Calculated properties

When a vacancy of In next to a vacancy of O in InGaZnO4 (P2/m) (with its cations ordered, on the In site with 6 O neighbours at a mean 2.19 Å and the O site with 3 In + 1 Zn neighbours at a mean 2.12 Å, net spin 2 μB at charge +1 and 1 μB at charge 0) is calculated with HISS (remark: one charge is never the lowest (negative U); from an extrapolated curve; such barriers missed their lab check, and real ones can be far lower), the classical capture barrier from the configuration-coordinate curves (electron capture at charge +1) is 0.38 eV.
We ran r2SCAN+rVV10 on the etch step (*Si)2(*SiCl)SiCl → the surface without it + SiCl2(g) (SiCl2 leaving, with its neighbour's Cl) on Si(100)(2×1)-Cl, one Cl atop each dimer atom (1.18 nm² cell) (remark: this method missed its lab check on desorption; for the first to leave a perfect terrace; other bonds change too) and found that its reaction energy (to the separated products) is 5.61 eV and its desorption energy of the gaseous product is 0.60 eV.
When the V$_{\mathrm{Ga}}$-V$_{\mathrm{As}}$ complex in gallium arsenide (charge -1, spin 1/2, about Cs symmetry, nucleus: As with 4 Ga at 2.45 to 2.47 Å, 2.47 Å from the atom with the most spin) is calculated with hybrid DFT (HSE06) (remark: this charge is never the stable one), the quadrupole coupling eQVzz/h of ⁷⁵As is -16.6 MHz, the field-gradient asymmetry η is 0.71, the net spin on the atom (in its Voronoi cell) is 0.056 electrons, the net s spin on the atom (in its PAW sphere) is 0.003 electrons, the net p spin on the atom (in its PAW sphere) is 0.023 electrons and the net d spin on the atom (in its PAW sphere) is 0.002 electrons.
When a Nb$_{\mathrm{Al}}$ center in θ-copper dialuminide (I4/mcm, No. 140) is calculated with DFT (r2SCAN) (remark: not checked against measurements), the lowest principal value of the elastic dipole (positive if it expands the crystal) is -1.7 eV, the middle principal value of the elastic dipole (positive if it expands the crystal) is 0.7 eV and the highest principal value of the elastic dipole (positive if it expands the crystal) is 5.0 eV.